formula, case, method, remark, "common logarithm of the net per-site reaction rate in s⁻¹ at 150 °C, competition from other reactions ignored", "common logarithm of the net per-site reaction rate in s⁻¹ at 250 °C, competition from other reactions ignored", "common logarithm of the net per-site reaction rate in s⁻¹ at 350 °C, competition from other reactions ignored", "common logarithm of the net per-site reaction rate in s⁻¹ at 450 °C, competition from other reactions ignored"
a-SiO₂ slab with 4.1 surface OH per nm², "reaction C3H9Si* + H2 → C3H10Si + H* at a full inhibitor layer of hexamethyldisilazane (bound by SiMe3(NHSiMe3) + H* → SiC3H9* + SiC3H11N; 2.8 per nm²), 10 Pa gas pressure, 1.45 nm² cell", transition-state theory on optB88-vdW//r2SCAN+rVV10, r2SCAN+rVV10 missed its lab check on layers' densities and losses; one patch of a glass that a learned potential made; the loss may only thin the layer; the slab has a lower form, -26.6, -20.9, -17.1, -14.3